Computed values

Q: What does optB88-vdW//rev-vdW-DF2 give for the *SiH$_2$N(C(CH$_3$)(NCH(CH$_3$)$_2$))(CH(CH$_3$)$_2$) → *iPr-amd + *SiH$_2$ step on cobalt (0001) (iPr-amd: N,N'-diisopropylacetamidinate) (remark: not checked against measurements)?
A: The ΔE$_r$ (each adsorbed species calculated separately) is -0.03 eV.

Task: estimate the r2SCAN+rVV10 result for the etch step ClF3(g) → Cl (on 3 W) + F (on 1 W) + 2 F (each on 2 W) (ClF3 breaking its Cl-F bond) on pristine W(110) surface (1.13 nm^2 surface supercell) (remark: not checked against measurements).
Answer: reaction energy relative to the separated reactants -13.03 eV

Q: What does rev-vdW-DF2//r2SCAN+rVV10 give for the etch step (*Si)SiCl3 → *SiCl + SiCl2(g) (SiCl2 leaving; once the site has reacted with 2 Cl2) on silicon (100)-(2×1) with a single chlorine on each dimer atom (1.18 nm^2 surface supercell) (remark: r2SCAN+rVV10 missed its lab check on desorption; includes the strain of a crowded layer)?
A: The ΔE$_{rxn}$ including desorption of the products is 0.55 eV and the energy to desorb the gaseous product is 0.14 eV.

Q: What does ωB97M-V//r2SCAN+rVV10 give for the etch step HCl(g) → Cl (on 1 Hf) + H (on 1 O) (HCl splitting its H-Cl bond, starting over Hf and O) on monoclinic HfO$_2$(001) after amination, with 3.8 bridging NH$_2$ and 3.8 bridging OH per nm² (1.06 nm^2 surface supercell) (remark: not checked against measurements; the surface is metastable, as it has a lower form)?
A: The reaction energy relative to the separated reactants is -1.50 eV.

Task: estimate the r2SCAN+rVV10 result for the reaction Hacac → acac* + H* (by O-H scission, with the H going to the surface's N; Hacac = acetylacetone (enol)) on pristine (100) surface of TiN (simulation cell cross-section 1.16 nm²) (remark: not checked against measurements).
Answer: adsorbed-product state energy with respect to the isolated reactants -1.64 eV

Task: estimate the r2SCAN+rVV10 result for the reaction BuCHCH2 → C6H11* + H* (by C-H scission; BuCHCH2 = 1-hexene) on pristine Mo(110) (simulation cell cross-section 1.12 nm²) (remark: not checked against measurements).
Answer: adsorbed-product state energy with respect to the isolated reactants -2.89 eV

Q: What does RPBE//rev-vdW-DF2 give for CCN(a) → CN(a) + C(a), CoAl(110), Al/Co termination (remark: not checked against measurements)?
A: The ΔE$_r$ (each adsorbed species calculated separately) is -0.18 eV.

Task: estimate the r2SCAN+rVV10 result for the reaction In (adatom) + Ga (top layer) → In (top layer) + Ga (adatom) (an adatom's exchange into the top layer) on bare GaSb(110) surface (periodic surface cell, 1.58 nm²) (remark: not checked against measurements).
Answer: reaction energy, E(products) − E(reactants) 0.30 eV